Crystal, System, Method, Remark, "Vacuum level offset between the modified and unmodified surfaces (modified minus unmodified), referenced to the bulk-like region of the slab [eV]"
"AlN(0001) with a 3:4 F:top-layer Al ratio, after substitution of 3.0 N nm⁻² by 3 F apiece", 1.00 nm² surface cell, r2SCAN+rVV10, "a rebuilt layer, which a real surface needn't reach; the polar slab has an unscreened field", 0.45
clean p(2×2)-reconstructed Ge(100) surface with asymmetric (buckled) dimers after uptake of 12.5 I atoms/nm², 1.28 nm² surface cell, rev-vdW-DF2//r2SCAN+rVV10, "a lower structure may exist; a rebuilt layer, which a real surface needn't reach; r2SCAN+rVV10 missed its lab check on level shifts", 0.98
"(0001)-oriented α-quartz SiO2 with 2 F in place of each of 3.5 O atoms per nm² of its originally bare, siloxane-bridged surface", 1.44 nm² surface cell, RPBE//r2SCAN+rVV10, "a rebuilt layer, which a real surface needn't reach", 0.50
"fluorinated monoclinic ZrO2(001), with 7.5 bridging F per nm², after replacing 3.7 O per nm² by 2 F each", 1.07 nm² surface cell, r2SCAN+rVV10, -, 1.32
HBr/β-Si3N4(10-10) (0.8 molecules nm⁻² adsorbed on the clean surface), 1.32 nm² surface cell, rev-vdW-DF2//r2SCAN+rVV10, "a rebuilt layer, which a real surface needn't reach", -0.17
"Cl-substituted H/4H-SiC(000-1) (one H atop each outermost C, 1.0 H per nm² replaced)", 0.98 nm² surface cell, RPBE//r2SCAN+rVV10, on the hexagonally stacked one of this polytype's two terraces; r2SCAN+rVV10 missed its lab check on level shifts, 0.45
"initially bare diamond(100), with symmetric dimers (2×1), after adsorbing 4.0 HCl per nm²", 1.01 nm² cell, r2SCAN+rVV10, r2SCAN+rVV10's magnetism here may be an artefact; this method missed its lab check on level shifts, -0.27
"initially bare α-Al2O3(0001), after replacing 7.3 O per nm² by S", 1.37 nm² cell, r2SCAN+rVV10, "a rebuilt layer, which a real surface needn't reach", 1.65